Computed values

Cs2GeF6 [Fm-3m, no. 225], ion: F, by: vacancy, directions: 1
functional: r2SCAN+rVV10 (on a learned potential's structures, which DFT didn't relax again where its forces were small, with any size correction from that potential's own relaxations)
migration barrier for F by vacancies: 2.09 eV